{"formula": "ZrSiO4", "sg": "I4_1/amd", "case": "+2% biaxial strain in the (110) plane, other dimensions held", "xc": "HSE", "calculated minimum direct band gap [eV]": 6.505}
{"formula": "GaP", "sg": "Cmc2_1", "xc": "LDA", "calculated energy gap [eV]": 1.2, "measured": "GaP (phase not stated): band gap = 2.24 eV (indirect, fundamental absorption edge)"}